When orthorhombic IrPtAl2 (Cmme, No. 67) (in the IrCuAl2 lattice) is calculated with HSE12+SOC, the density of states within about 0.2 eV of the Fermi level is 0.282 states/eV per atom.
When orthorhombic PtRuCuAl3 (Pmm2, No. 25) is calculated with DFT (r2SCAN), the density of states within about 0.2 eV of the Fermi level is 0.546 states/eV per atom, the Drude plasma energy (mean over directions) is 4.255 eV and the resistivity times mean free path, ρλ (mean over directions) is 13.54 10⁻¹⁶ Ω m².
When rhombohedral La2AgC (R-3m, No. 166) (in the Y2AgC lattice) is calculated with WC, the density of states within about 0.2 eV of the Fermi level is 0.689 states/eV per atom and the mean Fermi velocity is 3.118 10⁵ m/s.
We ran DFT (PBEsol) on tetragonal SnTi2CGe2 (I-4m2, No. 119) and found that its density of states within about 0.2 eV of the Fermi level is 0.532 states/eV per atom, its shear modulus (Hill average) is 13.82 GPa, its Young's modulus (Hill average) is 39.40 GPa, its elastic constant C11 is 98.30 GPa, its elastic constant C12 is 79.20 GPa and its elastic constant C13 is 85.75 GPa.
When tetragonal V3W5 (P4/mmm, No. 123) is calculated with hybrid DFT (HSE06), the density of states within about 0.2 eV of the Fermi level is 0.452 states/eV per atom.
We ran DFT (LDA) on rhombohedral Sc2SbSe (R-3m, No. 166) and found that its density of states within about 0.2 eV of the Fermi level is 0.475 states/eV per atom and its mean Fermi velocity is 4.932 10⁵ m/s.
We ran DFT (PBEsol) on tetragonal Ag2NiSn (P4/mmm, No. 123) (in the Cu2NiSn lattice) and found that its density of states within about 0.2 eV of the Fermi level is 0.384 states/eV per atom, its mean Fermi velocity is 7.965 10⁵ m/s, its largest spin moment on one atom is 0.000 μB, its Drude plasma energy (mean over directions) is 7.378 eV, its Drude plasma energy (in the basal plane) is 7.705 eV and its Drude plasma energy (along c) is 6.676 eV.
When hexagonal HfAgNiAl (P63mc, No. 186) (in the HfPdNiAl lattice) is calculated with SOGGA, the density of states within about 0.2 eV of the Fermi level is 0.572 states/eV per atom.